Compound  Symmetry  Method  Distance to the next valence band [eV]
InAlN2  I-42d  r2SCAN  0.05
Li3Ca2TaS6  C2/m  r2SCAN  0.01
Nb2RhIrSn2  Pm, no. 6  r2SCAN  0.01
Fr3RbS2  P-4m2, no. 115  r²SCAN+rVV10  0.00
MgV2Ir3Sb3  Cc, no. 9  r2SCAN  0.06
BiGa2BO6  C2/c, no. 15  r2SCAN  0.19
IrSb3S6  P2_1/m, no. 11  r²SCAN+rVV10  0.27
C6H8ClNO2  P-1, no. 2  r²SCAN+rVV10  0.45
C15H18O3  C2, no. 5  r²SCAN+rVV10  0.42
Rb2ThBr2Cl4  I4/mmm, no. 139  r²SCAN+rVV10  0.00
K2H2S  I4/mmm, no. 139  r2SCAN  0.10
MgTeF6  R-3, no. 148  r2SCAN  2.52